Simulation summary

* stibnite Sb2S3, N interstitial defect, chemical potentials referenced to the elemental phases: DFT-HSE06 (remark: a lower state may be missing; not checked against measurements) formation energy with Fermi level in mid gap 2.12 eV, most stable charge with Fermi level in mid gap -1 e, formation energy with Fermi level at valence band top (charge +4) 0.36 eV, formation energy with Fermi level at valence band top (charge +3) 0.79 eV, formation energy with Fermi level at valence band top (charge -1) 3.04 eV, formation energy with Fermi level at valence band top (charge -3) 5.71 eV
* amorphous AlN network, reaction Al-N + H2S → Al-SH + H-N of one molecule with one Al-N bond, one site picked for a low TS, d(Al–N) = 1.84 Å, CN(attacked Al) = 4 N, CN(leaving N) = 4 Al, ∠Al–N–Al = 87°, 119°, 125° to the bond: r²SCAN+rVV10 (remark: a learned potential made the glass; other bonds change too) zero-point correction to the energy of the molecule beside the bond before it reacts (relative to the free gas and the empty glass) 0.15 eV
* orthorhombic nickel silicide NiSi in Pnma, Bi diffusing by the vacancy mechanism, replacing silicon, paired with a silicon vacancy, b the shortest and c the longest axis: optB86b-vdW on r²SCAN geometries (remark: not checked against measurements) solute-vacancy binding energy (positive if they attract) 0.66 eV
* monoclinic HfO2(001) sandwiched between TiN(111) electrodes, Hf atom (bonded to 5 O at 1.97 to 2.23 Å; bonded to the added O; 2.6 Å into the monoclinic HfO2(001) from the electrode's outer plane) at interstitial O (0.9 Å outside the electrode's outer plane) in a stack: DFT-r2SCAN (remark: one small model of the interface) Bader charge of Hf (ground state) 1.97 e, gain of electrons on the atom with a core hole (in the bands within about 1 eV of the Fermi level) 0.66